crystal	system	method	shortest bond from adsorbate Hf to surface Ga [Å]	shortest bond from adsorbate Hf to surface P [Å]	shortest bond from adsorbate Cl to surface Ga [Å]	largest change in Hf-Cl bond length on adsorption [Å]
adsorbed HfCl4 on clean GaP(110)	intact molecule, surface coverage 0.80 nm^-2	r2SCAN+rVV10	3.13	2.87	2.42	0.229